Simulation summary

Ir$_4$SrP$_3$ [P4/mmm, No. 123] by rSCAN (remark: doubtful: it includes the strain energy of another functional's geometry) => E$_{form}$ -0.75 eV atom⁻¹
GaZnNb [P6$_3$/mmc, No. 194] by HSE (remark: doubtful: it includes the strain energy of another functional's geometry) => E$_{form}$ -0.14 eV atom⁻¹
LiCuAlGaSe4 [Aem2] by r²SCAN (remark: doubtful: it includes the strain energy of another functional's geometry) => E$_{form}$ -0.90 eV atom⁻¹
HfSrSb$_2$O$_8$ [P-3m1, No. 164] by DFT-LDA (remark: doubtful: it includes the strain energy of another functional's geometry) => E$_{form}$ -2.20 eV atom⁻¹
Ti3MoIr2 [P-3m1] by BEEF-vdW (remark: doubtful: it includes the strain energy of another functional's geometry) => E$_{form}$ -0.74 eV atom⁻¹
NiCo$_4$Ru [P3m1, No. 156] by GGA-PBEsol => E$_{form}$ 0.09 eV atom⁻¹
CaAu2Si2 [I4/mmm] by PET-MAD-S 1.6 (machine-learned potential) => E$_{form}$ -0.50 eV atom⁻¹
InCa$_2$ [Cmc2$_1$, No. 36] by BEEF-vdW => E$_{form}$ -0.24 eV atom⁻¹
Hf4S2Se5Te [P3m1] by r2SCAN+D3(BJ) => E$_{form}$ -1.56 eV atom⁻¹
Sn$_4$Rh$_4$La$_3$ [Immm, No. 71] by r²SCAN => E$_{form}$ -0.81 eV atom⁻¹
NiSrSeO$_6$ [P312, No. 149] by revTPSS (remark: doubtful: it includes the strain energy of another functional's geometry) => E$_{form}$ -1.28 eV atom⁻¹
SnSc$_5$ZrIn [Amm2, No. 38] by DFT-LDA (remark: doubtful: it includes the strain energy of another functional's geometry) => E$_{form}$ -0.39 eV atom⁻¹
MgSn2ZnTe4 [Pmm2] by SCAN (remark: doubtful: it includes the strain energy of another functional's geometry) => E$_{form}$ -0.28 eV atom⁻¹
Ga$_2$InBSb$_4$ [R3m, No. 160] by GGA-PBEsol => E$_{form}$ 0.17 eV atom⁻¹
Li2MgI4 [Cmmm] by LAK => E$_{form}$ -1.40 eV atom⁻¹
ordered In$_{0.5}$Al$_{0.5}$Te [R-3m, No. 166] by DFT-LDA (remark: doubtful: it includes the strain energy of another functional's geometry) => E$_{form}$ -0.27 eV atom⁻¹
PtAu$_7$ [I4/mmm, No. 139] by HSE => E$_{form}$ 0.00 eV atom⁻¹
Ti4Al3 [P6/mmm] by GGA-PBEsol => E$_{form}$ -0.36 eV atom⁻¹
GeCO$_4$ [I-4, No. 82] by optPBE-vdW (remark: doubtful: it includes the strain energy of another functional's geometry) => E$_{form}$ -1.37 eV atom⁻¹
C$_4$H$_6$As$_{10}$ [P2$_1$/c, No. 14] by HSE06+D3(BJ) (remark: doubtful: it includes the strain energy of another functional's geometry) => E$_{form}$ 0.57 eV atom⁻¹
CoIrRu$_4$Si$_2$ [P-4m2, No. 115] by DFT-LDA (remark: doubtful) => E$_{form}$ -0.05 eV atom⁻¹
In$_2$Hf$_2$C [R-3m, No. 166] by RPA@r2SCAN => E$_{form}$ -0.56 eV atom⁻¹
SnAg$_2$Cu$_3$ [Amm2, No. 38] by GGA-PBEsol => E$_{form}$ 0.04 eV atom⁻¹
Ti$_2$GaCuSe$_6$ [R3, No. 146] by r²SCAN (remark: doubtful: it includes the strain energy of another functional's geometry) => E$_{form}$ -0.83 eV atom⁻¹